| formula | space group | case | theory | remark | energy of formation [eV per atom] |
|---|---|---|---|---|---|
| ordered MgZn2In0.5Ga1.5O6 | #6 | - | MACE-MPA-0+D3(BJ) (machine-learned potential) | - | -1.9 |
| TiIr5 | #65 | - | r2SCAN+SOC | - | -0.5 |
| Ca2Zn2S3O | Pmm2 | - | MACE-MPA-0 (machine-learned potential) | - | -1.4 |
| Hf2VS4Se2 | #12 | 2D sheet, 1 layer thick | SevenNet-l3i5 (machine-learned potential) | doubtful: it includes the strain energy of another functional's geometry | -1.2 |